First-principles data

Within GGA-PBEsol, Mn substituted for Ti at the (101) twin boundary in TiSi2 (C54 structure) (1.24 nm⁻² solute, setting a < b < c) (remark: not checked against measurements) is found to have a segregation energy from the same sort of site in bulk TiSi2 (negative if bound) at the most stable site of -0.13 eV.